Simulation summary

We ran r²SCAN on hexagonal dicalcium germanide in No. 189 and found that its modulus of rigidity (G) is 27 GPa and its Young's modulus (Y) is 66 GPa. When rhombohedral Ag3HgRu4O12 in No. 160 is calculated with r²SCAN, the modulus of rigidity (G) is 69 GPa and the Young's modulus (Y) is 178 GPa. When monoclinic Ti9O2N8 in No. 12 is calculated with r²SCAN, the modulus of rigidity (G) is 172 GPa and the Young's modulus (Y) is 423 GPa. When monoclinic Lu2BiInS6 in No. 12 is calculated with r2SCAN+rVV10, the modulus of rigidity (G) is 17 GPa and the Young's modulus (Y) is 44 GPa. We ran r2SCAN+rVV10 on rhombohedral Sb7Te in No. 160 and found that its modulus of rigidity (G) is 13 GPa and its Young's modulus (Y) is 35 GPa. When monoclinic CsBa3I6 in No. 11 is calculated with r2SCAN+rVV10, the modulus of rigidity (G) is 7 GPa and the Young's modulus (Y) is 18 GPa. When rhombohedral Ag7Au11In2 in No. 166 is calculated with r²SCAN, the modulus of rigidity (G) is 22 GPa and the Young's modulus (Y) is 62 GPa. We ran r²SCAN on orthorhombic ThTc4Ge2 in No. 58 and found that its modulus of rigidity (G) is 88 GPa and its Young's modulus (Y) is 231 GPa. We ran r²SCAN on Th3CN2 in P-3m1 and found that its modulus of rigidity (G) is 88 GPa and its Young's modulus (Y) is 225 GPa. We ran r²SCAN on cubic Zr4Tc7Ge6 in No. 229 and found that its modulus of rigidity (G) is 68 GPa and its Young's modulus (Y) is 182 GPa. When triclinic Y3HfSn8 in No. 2 is calculated with r²SCAN, the modulus of rigidity (G) is 45 GPa and the Young's modulus (Y) is 110 GPa. When monoclinic NiTe3 in No. 12 is calculated with r2SCAN+rVV10, the modulus of rigidity (G) is 15 GPa and the Young's modulus (Y) is 39 GPa. We ran r²SCAN on triclinic Ca4ReN4 in No. 2 and found that its modulus of rigidity (G) is 53 GPa and its Young's modulus (Y) is 133 GPa. We ran r²SCAN on Ca2GeO4 in Pnma and found that its modulus of rigidity (G) is 48 GPa and its Young's modulus (Y) is 123 GPa. When orthorhombic Fe5Ga3 in No. 65 is calculated with r²SCAN, the modulus of rigidity (G) is 51 GPa and the Young's modulus (Y) is 138 GPa. When CdInGaGeN4 in I-4 is calculated with r²SCAN, the modulus of rigidity (G) is 77 GPa and the Young's modulus (Y) is 200 GPa. When hexagonal Ti2TaMoC4 in No. 194 is calculated with r²SCAN, the modulus of rigidity (G) is 205 GPa and the Young's modulus (Y) is 502 GPa. We ran r2SCAN+U on orthorhombic caesium ferrate in No. 62 and found that its modulus of rigidity (G) is 12 GPa and its Young's modulus (Y) is 32 GPa. We ran r²SCAN on BaHfZrOs3PtAl2 in Pmmn and found that its modulus of rigidity (G) is 44 GPa and its Young's modulus (Y) is 108 GPa. We ran r²SCAN on B2 ScAl and found that its modulus of rigidity (G) is 47 GPa and its Young's modulus (Y) is 119 GPa. We ran PBEsol on orthorhombic Sc2Hf3 in No. 63 and found that its modulus of rigidity (G) is 51 GPa and its Young's modulus (Y) is 128 GPa. When Sc3AsTe in P4/nmm is calculated with r²SCAN, the modulus of rigidity (G) is 44 GPa and the Young's modulus (Y) is 107 GPa. When Mn2AlO6 in Cmmm is calculated with r²SCAN, the modulus of rigidity (G) is 121 GPa and the Young's modulus (Y) is 309 GPa. We ran r²SCAN on trigonal Ti2Fe2CoGa in No. 164 and found that its modulus of rigidity (G) is 135 GPa and its Young's modulus (Y) is 333 GPa.